{"compound": "Sc4Si2N", "space_group": "I4/mmm", "method": "r²SCAN", "remark": "the magnetic order is undecided", "maximum local magnetic moment [μB]": 0.12, "magnetic polarization J [T]": 0.06, "unsigned degree of spin polarisation at EF [%]": 50, "energy gain of the FM state over the most stable alternative spin configuration [meV per magnetic atom]": 3}
{"compound": "ZnC₂O₄", "space_group": "P2₁/c", "method": "r²SCAN", "net magnetic moment μ [Bohr magnetons per atom]": 0.00}
{"compound": "Zr₃ScN₄", "space_group": "Pm3̄m", "system": "(100) surface plane", "method": "r²SCAN", "H adsorption energy (r2SCAN) [eV]": -0.37, "OH adsorption energy using the regularized-restored SCAN (r²SCAN) functional [eV]": -1.871, "r²SCAN adsorption energy difference ΔE_H − ΔE_OH [eV]": 1.50}
{"compound": "VTe₄", "space_group": "P4/mcc", "system": "interstitial O atom (Oᵢ)", "method": "r²SCAN+rVV10", "binding energy (BE) of one additional O atom [eV]": 1.12, "volume occupied by a single inserted O atom [Å³]": 3.0, "change in the cell's net magnetic moment due to a single oxygen interstitial [μB]": 0.00}
{"compound": "TaPt2", "space_group": "Cmcm", "method": "r²SCAN", "ρ [g/cm^3]": 19.62, "decomposition energy (negative if stable) [meV atom⁻¹]": -64, "energy of cohesion [eV per atom]": 7.26, "density of states at the Fermi level [per eV per atom]": 0.35}
{"compound": "Au₇Ag₆", "space_group": "C2/m", "system": "spin polarisation off", "method": "r²SCAN+rVV10", "calculated Eg [eV]": 0.00}
{"compound": "Nd₂BC", "space_group": "C2/m", "method": "vdW-DF3-opt2", "average volume per atom [Å³ per atom]": 21.1}
{"compound": "ScIn2Se4", "space_group": "R-3m", "method": "r²SCAN+rVV10", "shear elastic modulus [GPa]": 8, "Young's modulus [GPa]": 22}
{"compound": "GeTa₂O₆", "space_group": "Pnma", "method": "the study of doping limits (r²SCAN, against HSE06's band edges)", "n-type doping limit (E_CBM − EF) [eV]": 1.44}
{"compound": "LiSmCu2P2", "space_group": "P-3m1", "method": "r²SCAN", "enthalpy of formation [eV per atom]": -0.91}
{"compound": "InSbSe₃", "space_group": "Pnma", "method": "r²SCAN", "r2SCAN electronic dielectric constant": 10.64}
{"compound": "CdNaGe", "space_group": "P2₁/c", "method": "r²SCAN", "average volume per atom [Å³ per atom]": 23.4}
{"compound": "Ru₃Ta₂Mg", "space_group": "P4/mmm", "method": "r²SCAN", "enthalpy of formation [eV per atom]": -0.48}
{"compound": "CuAg₂SbS₄", "space_group": "I4̄2m", "method": "HSE06", "calculated Eg^dir [eV]": 0.95, "calculated Eg (with SOC) [eV]": 0.94, "ρ [g/cm^3]": 4.82, "decomposition energy (negative if stable) [meV atom⁻¹]": 25}
{"compound": "M-NbGdO₄", "method": "r²SCAN, with HSE06's ε∞", "frequency of the highest optical mode at the Γ point (LO–TO splitting included) [cm^-1]": 849}
{"compound": "Bi₂AgRbO₄", "space_group": "C2/m", "method": "optB86b-vdW", "average volume per atom [Å³ per atom]": 20.4}